{"formula": "ThPa₂Te₂", "sg": "I4/mmm", "xc": "r2SCAN+rVV10", "remark": "the magnetic order is undecided", "largest atomic moment [μB]": 0.29, "magnetisation [T]": 0.00, "size of the spin polarisation at Fermi level [%]": 0.00, "lead of parallel spins over the best other order [meV per magnetic atom]": 0.0}
{"formula": "DyMoO3", "sg": "Pnma", "xc": "r2SCAN+U", "remark": "4f moments left out", "largest atomic moment [μB]": 1.67, "magnetisation [T]": 0.00, "lead of parallel spins over the best other order [meV per magnetic atom]": -59}
{"formula": "LiNi₈O₉", "sg": "R3̄", "xc": "DFT-r2SCAN", "largest atomic moment [μB]": 1.54, "magnetisation [T]": 0.00, "size of the spin polarisation at Fermi level [%]": 0.00, "lead of parallel spins over the best other order [meV per magnetic atom]": -87}
{"formula": "Ag2Zn2Fe(PO4)3", "sg": "C2/c", "xc": "r2SCAN+U", "largest atomic moment [μB]": 4.06, "magnetisation [T]": 0.00, "lead of parallel spins over the best other order [meV per magnetic atom]": -9}
{"formula": "Cs4KNiO4", "sg": "Pbca", "xc": "r2SCAN+U", "remark": "the magnetic order is undecided", "largest atomic moment [μB]": 1.85, "magnetisation [T]": 0.00, "lead of parallel spins over the best other order [meV per magnetic atom]": 0.0}
{"formula": "Ca₅V₃O₁₃", "sg": "P6₃/m", "xc": "DFT-r2SCAN", "largest atomic moment [μB]": 0.88, "magnetisation [T]": 0.00, "lead of parallel spins over the best other order [meV per magnetic atom]": -12}
{"formula": "V₂Mo₂Fe₂Si₅", "sg": "Ibam", "xc": "DFT-r2SCAN", "largest atomic moment [μB]": 2.20, "magnetisation [T]": 0.00, "size of the spin polarisation at Fermi level [%]": 0.00, "lead of parallel spins over the best other order [meV per magnetic atom]": -45}
{"formula": "Co₇Pt", "sg": "P6̄m2", "xc": "DFT-r2SCAN", "largest atomic moment [μB]": 2.00, "magnetisation [T]": 1.69, "size of the spin polarisation at Fermi level [%]": 64, "lead of parallel spins over the best other order [meV per magnetic atom]": 149}
{"formula": "Fe₃Co₂Al", "sg": "P3̄m1", "xc": "DFT-r2SCAN", "largest atomic moment [μB]": 2.88, "magnetisation [T]": 1.80, "size of the spin polarisation at Fermi level [%]": 17, "lead of parallel spins over the best other order [meV per magnetic atom]": 108}
{"formula": "YZr₉O₂₀", "sg": "P1", "xc": "DFT-r2SCAN", "remark": "the magnetic order is undecided", "largest atomic moment [μB]": 0.48, "magnetisation [T]": 0.03, "lead of parallel spins over the best other order [meV per magnetic atom]": 0.0}
{"formula": "Ba₂Pr₃Cu₄", "sg": "Immm", "xc": "r2SCAN+rVV10", "remark": "4f moments left out", "largest atomic moment [μB]": 0.10, "magnetisation [T]": 0.00, "size of the spin polarisation at Fermi level [%]": 0.00, "lead of parallel spins over the best other order [meV per magnetic atom]": -57}
{"formula": "CdMnIn₄O₈", "sg": "F4̄3m", "xc": "r2SCANh", "largest atomic moment [μB]": 4.17, "magnetisation [T]": 0.00, "lead of parallel spins over the best other order [meV per magnetic atom]": -1}
{"formula": "MoBO₃", "sg": "P6₃/mmc", "xc": "DFT-HSE06", "largest atomic moment [μB]": 1.61, "magnetisation [T]": 0.00}
{"formula": "Ca₂TiNbO₆", "sg": "R3", "xc": "DFT-r2SCAN", "remark": "the magnetic order is undecided", "largest atomic moment [μB]": 0.60, "magnetisation [T]": 0.09, "lead of parallel spins over the best other order [meV per magnetic atom]": 1}
{"formula": "Fe₃CoNi₂", "sg": "P3̄m1", "xc": "DFT-r2SCAN", "largest atomic moment [μB]": 3.09, "magnetisation [T]": 2.14, "size of the spin polarisation at Fermi level [%]": 76}
{"formula": "Ac3S4", "sg": "Pnma", "xc": "r2SCAN+rVV10", "largest atomic moment [μB]": 0.06, "magnetisation [T]": 0.00, "size of the spin polarisation at Fermi level [%]": 0.00}
{"formula": "TiCrSi₄", "sg": "F222", "xc": "DFT-r2SCAN", "largest atomic moment [μB]": 1.33, "magnetisation [T]": 0.00, "size of the spin polarisation at Fermi level [%]": 0.00, "lead of parallel spins over the best other order [meV per magnetic atom]": -13}
{"formula": "Co₂MnGa₂O₈", "sg": "C2/m", "xc": "r2SCAN+U", "largest atomic moment [μB]": 2.61, "magnetisation [T]": 0.00, "lead of parallel spins over the best other order [meV per magnetic atom]": -2}
{"formula": "CoSc₆N₄", "sg": "I4/mmm", "xc": "DFT-r2SCAN", "remark": "the magnetic order is undecided", "largest atomic moment [μB]": 1.25, "magnetisation [T]": 0.03, "size of the spin polarisation at Fermi level [%]": 45, "lead of parallel spins over the best other order [meV per magnetic atom]": 1}
{"formula": "Th₂VN₃", "sg": "Immm", "xc": "DFT-r2SCAN", "largest atomic moment [μB]": 1.25, "magnetisation [T]": 0.00, "size of the spin polarisation at Fermi level [%]": 0.00, "lead of parallel spins over the best other order [meV per magnetic atom]": -84}
{"formula": "AlVO₃", "sg": "R3c", "xc": "r2SCAN+U", "largest atomic moment [μB]": 1.56, "magnetisation [T]": 0.50, "lead of parallel spins over the best other order [meV per magnetic atom]": 8}
{"formula": "Sr3Ti3O8", "sg": "Pmma", "xc": "DFT-r2SCAN", "remark": "the magnetic order is undecided", "largest atomic moment [μB]": 0.58, "magnetisation [T]": 0.03, "size of the spin polarisation at Fermi level [%]": 62, "lead of parallel spins over the best other order [meV per magnetic atom]": -55}
{"formula": "Pb₇Mn₂Si₆O₂₁", "sg": "R3̄", "xc": "DFT-r2SCAN", "largest atomic moment [μB]": 4.33, "magnetisation [T]": 0.00, "lead of parallel spins over the best other order [meV per magnetic atom]": -5}
{"formula": "FeAlN₂", "sg": "I4̄2d", "xc": "DFT-r2SCAN", "largest atomic moment [μB]": 3.35, "magnetisation [T]": 0.00, "lead of parallel spins over the best other order [meV per magnetic atom]": -579.4}
{"formula": "Co₂V₂O₇", "sg": "P1̄", "xc": "r2SCAN+U", "remark": "the magnetic order is undecided", "largest atomic moment [μB]": 2.59, "magnetisation [T]": 0.26, "lead of parallel spins over the best other order [meV per magnetic atom]": -2}
{"formula": "HgSbF₆", "sg": "P1̄", "xc": "r2SCAN+rVV10", "largest atomic moment [μB]": 0.30, "magnetisation [T]": 0.00, "lead of parallel spins over the best other order [meV per magnetic atom]": -46}
{"formula": "Cu3MoO6", "sg": "Pa-3", "xc": "DFT-r2SCAN", "largest atomic moment [μB]": 0.59, "magnetisation [T]": 0.00, "lead of parallel spins over the best other order [meV per magnetic atom]": -31}
{"formula": "InV₇O₁₈", "sg": "C2", "xc": "r2SCAN+U", "remark": "the magnetic order is undecided", "largest atomic moment [μB]": 1.41, "magnetisation [T]": 0.04, "lead of parallel spins over the best other order [meV per magnetic atom]": 0.0}
{"formula": "DyFe2B6", "sg": "Immm", "xc": "DFT-r2SCAN", "remark": "4f moments left out", "largest atomic moment [μB]": 1.51, "magnetisation [T]": 0.00, "size of the spin polarisation at Fermi level [%]": 0.00, "lead of parallel spins over the best other order [meV per magnetic atom]": -35}
{"formula": "CaCoTi₂O₆", "sg": "P4₂/nmc", "xc": "r2SCAN+U", "remark": "the magnetic order is undecided", "largest atomic moment [μB]": 2.56, "magnetisation [T]": 0.00, "lead of parallel spins over the best other order [meV per magnetic atom]": 0.0}
{"formula": "Tl₂NiGeO₆", "sg": "P2₁/c", "xc": "r2SCAN+U", "largest atomic moment [μB]": 1.70, "magnetisation [T]": 0.00, "lead of parallel spins over the best other order [meV per magnetic atom]": -3}
{"formula": "BeMo₂O₄", "sg": "Ima2", "xc": "r2SCAN+U", "largest atomic moment [μB]": 1.58, "magnetisation [T]": 0.00}